1. trigonal S7TeW3Zr (#156), biaxially strained by -0.8% in the (0001) plane: r2SCAN+D3(BJ) strain normal to the (0001) plane 0.261 %
2. Ti3MoN4 (R-3m), +3% biaxial strain in the (0001) plane: r2SCAN strain normal to the (0001) plane -2.560 %
3. rhombohedral platinum (#166), biaxially strained by -2% in the (0001) plane: r2SCAN strain normal to the (0001) plane 2.260 %
4. rhombohedral CuLaO3 (#167), biaxially strained by -1% in the (0001) plane: r2SCAN strain normal to the (0001) plane 0.866 %
5. trigonal thallium(I) nitrite (#152), biaxially strained by -2.4% in the (0001) plane: HSE06 strain normal to the (0001) plane 2.823 %
6. Sc4Se3Te3 (R-3m), +1.5% biaxial strain in the (0001) plane: HSE06+D3 strain normal to the (0001) plane -0.798 %
7. trigonal CsF6LiZr (#149), biaxially strained by +1.5% in the (0001) plane: HSE06 strain normal to the (0001) plane -1.221 %